amorphous Ta2O5 with 4.7 OH per nm², reaction [C5H7O2]* + Hf(NMe2)4 → NMe2* + [C5H7O2]Hf(NMe2)3* (Hf(NMe2)4 = tetrakis(dimethylamido)hafnium) at a full inhibitor layer of acetylacetone (enol) (bound by Hacac + OH* → C5H7O2* + H2O; 3.1 per nm²), 1.27 nm² cell; rev-vdW-DF2//r2SCAN+rVV10 (remark: not checked against measurements; an unconfirmed saddle; one patch of a glass that a learned potential made; the slab has a lower form); transition-state energy relative to the separated reactants: 1.10 eV; activation barrier relative to the adsorbed state: 1.85 eV
one K atom on free-standing pristine monolayer 1T-PtSe2; r2SCAN+rVV10 (remark: not checked against measurements; may not be converged); through-plane migration barrier across the sheet from the landing site: 4.90 eV
a-InGaZnO4 (cooling rate 270 K/ps), In atom (bonded to 5 O; 2.63 Å from the defect) at an O vacancy (charge +2; the missing O was bonded to 2 In and 1 Ga; nearest metals Ga at 1.9 Å, In at 2.4 Å, In at 2.6 Å, Ga at 3.5 Å and Ga at 3.5 Å); HSE06 on r2SCAN geometries (remark: such values missed their lab check, which had only other elements; a learned potential made the glass); QCC C_Q for In-115: 195 MHz
OsAl (No. 221), C at a vacancy trap on the Al sublattice, carbon with 4 Os and 1 Al in its coordination shell; RPBE on rescaled r2SCAN geometries (remark: not checked against measurements; the lone vacancy reconstructs, with one Os atom moved from its own site to a site of Al); interstitial C–vacancy binding energy without zero-point correction (positive = attractive): 0.69 eV; zero-point-corrected vacancy binding energy E_bind of interstitial C (ZPE from r2SCAN, positive when binding is favorable): 0.71 eV
AlN, H–vacancy complex (H(i)–V(Al)), charge +1, spin 3/2, about Cs symmetry, nucleus: Al with 4 N at 1.87 to 1.90 Å, 1.9 Å from the atom with the most spin, mean of 2 alike; DD-PBE0 on HSE06 geometries (remark: a state with opposed spins is lower; the ground state is unsure); quadrupole coupling constant CQ(²⁷Al): 5.09 MHz; spin-up minus spin-down electron count in the atom's Voronoi cell: 0.002 electrons
monocation [Cu(C2H3N3)(H2O)2]⁺ in water solution, T-shaped, singlet, ligand bound by 1 ring N, protonated at ring N; ligand, in any protonation state: 1,2,4-triazole; B3LYP-D4/C-PCM with 12 explicit outer waters (remark: a structure keeps a stray imaginary mode); mean coordination bond length ⟨Cu–N(ring)⟩: 1.904 Å; average Cu–Ow bond distance: 2.152 Å; number of H-bonds donated to outer-shell waters: 5; number of H-bonds accepted from outer-shell waters: 2
the gas-phase dissociative electron attachment e⁻ + MoHF3 → MoF3⁻ + H; PBE0-D3(BJ)//ωB97X-D3(BJ) (remark: not checked against measurements; a ground state's spin is unsure); minimum energy thermochemically required for the reaction at 0 K: 1.16 eV
amorphous In-Ga-Zn oxide (In:Ga:Zn = 4:1:1), In atom (neighbours O at 2.13, 2.14, 2.16 and 2.17 Å; H at 1.84 Å; nearest metal In at 3.17 Å; 1.84 Å from the defect) at an O vacancy holding two H (charge 0; as two H on metals; the missing O was bonded to 4 In; nearest metals In at 2.2 Å, In at 2.2 Å, In at 2.2 Å, In at 2.3 Å and In at 3.7 Å); r2SCAN (remark: such values missed their lab check, which had only other elements; a learned potential made the glass; includes a lasting rearrangement of the glass); QCC C_Q for In-115: 259 MHz; asymmetry parameter of the nuclear quadrupole interaction: 0.56
AlOF in amorphous form, reaction Al* + 3 F* + 3 Hacac(g) → Al vacancy + Al(acac)3(g) + 3 HF(g) at a top Al atom (originally bonded to 4 F and 2 O), reconstructed surface, 1.39 nm² cell; rev-vdW-DF2//r2SCAN+rVV10 (remark: r2SCAN+rVV10 missed its lab check on which materials etch; one site of one small amorphous model); energy change of the overall reaction per etched atom: 3.77 eV
AlMe2Cl adsorbed on amorphous HfO2 with 6.7 F per nm², associative (non-dissociative) adsorption at 0.84 nm⁻²; ωB97M-V//r2SCAN+rVV10 (remark: not checked against measurements; one small patch, and a learned potential made the glass; the surface is metastable, as it has a lower form); adsorption energy relative to ½ [AlMe2Cl]2: -1.40 eV
the gas-phase dissociative ionization e⁻ + SiHMe(OEt) → SiH(OEt)⁺ + CH3 + 2 e⁻; PBE0-D3(BJ)//ωB97X-D3(BJ) (remark: not checked against measurements); minimum energy thermochemically required for the reaction at 0 K: 10.53 eV
HfSiO4 (I41/amd), F on O's site, charge 0, spin 1/2, about Cs symmetry, nucleus: Si with 3 O at 1.61 to 1.62 Å and 1 Si at 2.66 Å, with the most spin; DD-PBE0 on HSE06 geometries (remark: this charge is never the stable one; the isotropic part lacks core polarization); Si-29 contact hyperfine constant: -804 MHz; ²⁹Si dipolar hyperfine coupling T (A∥ = a_iso + 2T): -49.6 MHz